DFT results

Calculations on Cs2RbMn2F9 (space group C2) with r2SCAN+U+rVV10 yield a density of 4.37 g cm⁻³.